Simulation summary

compound & symmetry & system & method & remark & result \\
\hline
TiHf$_{6}$C$_{7}$ & R$\bar{3}$m & neutral C self-interstitial, 42-atom cell, chemical potentials of the pure elements & r2SCAN-L & doubtful: it includes the strain energy of another functional's geometry & defect formation energy 2.87 eV \\
Cs2BaZn2S4 & C2/m & - & DFT (PBEsol) & - & enthalpy of formation -1.26 eV per atom \\
AlGaSe$_{3}$ & - & neutral Al antisite on the Ga site in a sheet, simulation box of 60 atoms & r2SCAN+D3(BJ)-ATM & - & ionisation energy 6.46 eV \\
L12 Pd3Sn & Pm-3m & Mn substituting for Sn, 1 in 8 & optB86b-vdW & doubtful: the moment doesn't fit the electron count, so bands are partly filled on this k-mesh & computed highest occupied to lowest unoccupied eigenvalue gap 0.000 eV \\